Simulation summary

Na3HoCl6 (space group P21/c) by PBEsol -> largest local spin magnetic moment μ$_{spin}$ 3.834 Bohr magnetons
HCuTlSeO$_5$ (space group P2$_1$/m, monoclinic) by BEEF-vdW (remark: not the ground state) -> largest local spin magnetic moment μ$_{spin}$ 0.618 Bohr magnetons
La3CuO6 (space group Cmc21) by r²SCAN+rVV10 -> largest local spin magnetic moment μ$_{spin}$ 0.891 Bohr magnetons
(010) MnNaRb$_2$O$_4$ surface (space group P2$_1$/m, monoclinic), slab thickness = 8.9 Å by r2SCAN -> largest local spin magnetic moment μ$_{spin}$ 1.549 Bohr magnetons
(11$\bar{2}$0) CrCdTlCl$_6$ surface (space group P312, trigonal), slab thickness = 9.7 Å by PBEsol -> largest local spin magnetic moment μ$_{spin}$ 2.719 Bohr magnetons
(001) Sn$_2$FeLiO$_6$ surface (space group C2/c, monoclinic), slab thickness = 5.5 Å by LDA+U (remark: not the ground state) -> largest local spin magnetic moment μ$_{spin}$ 4.142 Bohr magnetons
VF$_3$ (vanadium(III) fluoride) (space group Pnma, orthorhombic) by HSE06 -> largest local spin magnetic moment μ$_{spin}$ 1.654 Bohr magnetons
MnCuCs$_2$I$_3$Cl$_3$ (space group Fmm2, orthorhombic) by TM -> largest local spin magnetic moment μ$_{spin}$ 4.203 Bohr magnetons
MoBiF6 (space group R-3), (10-10) surface, 4.9 Å film by HSE06 -> largest local spin magnetic moment μ$_{spin}$ 1.970 Bohr magnetons
delafossite PdCoO2 (space group R-3m), Ru substituting for Pd, 1 in 7 by r2SCAN (remark: doubtful: differences from other cells or methods may come from unequal k-meshes, smearings or other settings) -> largest local spin magnetic moment μ$_{spin}$ 1.403 Bohr magnetons
CuCoF$_6$ (space group C2/m, monoclinic) by r2SCAN -> largest local spin magnetic moment μ$_{spin}$ 3.225 Bohr magnetons
AlVO$_4$ (aluminum vanadate) (space group Pnc2, orthorhombic), bromine at the oxygen position (Br$_\text{O}$) (next to 2 Al and 1 V), on 1 of 16 sublattice sites by HSE06 (remark: doubtful: differences from other cells or methods may come from unequal k-meshes, smearings or other settings) -> largest local spin magnetic moment μ$_{spin}$ 0.787 Bohr magnetons
H$_6$AsNO$_4$ (space group I$\bar{4}$2d, tetragonal), sulfur at the nitrogen position (S$_\text{N}$), on 1 of 4 sublattice sites by r²SCAN+D3(BJ)-ATM (remark: doubtful: the cell's symmetry or starting geometry may have kept it from a lower structure) -> largest local spin magnetic moment μ$_{spin}$ 0.163 Bohr magnetons
Ba3SiO5 (space group I4/mcm), Bi substituting for Ba (10-fold site), 1 in 12 by PBEsol (remark: doubtful: differences from other cells or methods may come from unequal k-meshes, smearings or other settings) -> largest local spin magnetic moment μ$_{spin}$ 0.138 Bohr magnetons
Ni$_5$Mg$_3$O$_8$ (space group R$\bar{3}$m, rhombohedral) by r²SCAN+rVV10 (remark: not the ground state) -> largest local spin magnetic moment μ$_{spin}$ 1.701 Bohr magnetons
Sr2HfPtO6 (space group C2/m), neutral Sr vacancy, 30-atom cell by HSE06 -> largest local spin magnetic moment μ$_{spin}$ 0.272 Bohr magnetons